DFT results

## compacted SiO2 glass, one Cl2 molecule, at one cell's lowest site, centred 2.48 Å from the nearest atom of the undisturbed glass, closest contact Cl to O 2.61 Å
PBE0-D3(BJ) on r2SCAN+rVV10 geometries results
remark: not checked against measurements; the glass is a bond-switching model; for the intact gas, which may also react with the glass
solution energy E_sol (gas-phase reference, negative = bound): 0.41 eV

## CuAl2 (I4/mcm), Br trapped at a vacancy of Al, Br next to 6 Al and 4 Cu, including the vacancy's formation, Br taken from HBr with release of H2, removed Al referred to the pure element
PBEsol on rescaled r2SCAN geometries results
remark: not checked against measurements
solution energy without ZPE correction: 2.22 eV
energy of solution corrected for zero-point vibrations using r2SCAN frequencies: 2.21 eV

## CoSi2 (cobalt disilicide) (Fm-3m), aluminum interstitial (Al(i))
r²SCAN results
remark: not checked against measurements
impurity formation energy of Al with μ_Al = E_bulk(Al): 0.95 eV

## NiSi (nickel monosilicide) (Pnma), gold at the silicon position (Au(Si)), rich limits set by the pure elements or spontaneous vacancies, ignoring other compounds
r²SCAN results
remark: not checked against measurements
solution energy of Au under Ni-rich conditions, relative to bulk Au: 0.66 eV
solution energy of Au under Si-rich conditions, relative to bulk Au: 1.60 eV

## Ir interstitial in a-SiO2, charge 0, mean over cells' lowest sites
HSE06 on r2SCAN geometries results
remark: not checked against measurements; a learned potential made the glass
insertion energy relative to an isolated Ir atom: -1.80 eV

## TiAl3 (I4/mmm), interstitial B, most stable site, B taken from α-rhombohedral B
r2SCAN+rVV10 on rescaled r2SCAN geometries results
remark: not checked against measurements
solution energy without ZPE correction: 0.93 eV

## AuAl2 (purple gold) (Fm-3m), oxygen interstitial (O(i)), most stable site, O next to 2 Al, O taken from H2O with release of H2
PBEsol on rescaled r2SCAN geometries results
remark: not checked against measurements
solution energy without ZPE correction: 0.99 eV
energy of solution corrected for zero-point vibrations using r2SCAN frequencies: 0.76 eV

## one Ga atom inserted into an a-C:H network containing 36% hydrogen, charge 0, mean over cells' lowest sites
HSE06 on r2SCAN geometries results
remark: not checked against measurements; the glass is a bond-switching model; charge or spin leaves the guest in some cells; the glass settled further in some cells
insertion energy relative to an isolated Ga atom: -0.53 eV

## Re (P63/mmc), Mo on Re's site
r²SCAN results
remark: not checked against measurements
impurity formation energy of Mo with μ_Mo = E_bulk(Mo): 0.59 eV

## Cu (copper) (Fm-3m), carbon interstitial (C(i)), most stable site, C next to 6 Cu, C taken from diamond
r2SCAN+rVV10 on rescaled r2SCAN geometries results
remark: the same calculation in r2SCAN missed its lab check on heats of solution
solution energy without ZPE correction: 2.66 eV

## TaSi2 (tantalum disilicide) (P6_222), manganese at the silicon position (Mn(Si)), rich limits set by the pure elements or spontaneous vacancies, ignoring other compounds
optB86b-vdW on r2SCAN geometries results
remark: not checked against measurements
solution energy of Mn under Ta-rich conditions, relative to bulk Mn: 0.45 eV
solution energy of Mn under Si-rich conditions, relative to bulk Mn: 1.13 eV

## organosilicate glass (SiCOH) with 25% of its bridges as Si-CH2-Si (Si32C16O48H32 model), one CH4 molecule, at one cell's lowest site, centred 2.81 Å from the nearest atom of the undisturbed glass, closest contact H to H 2.49 Å
r2SCAN on r2SCAN+rVV10 geometries results
remark: not checked against measurements; the glass is a bond-switching model
solution energy E_sol (gas-phase reference, negative = bound): -0.09 eV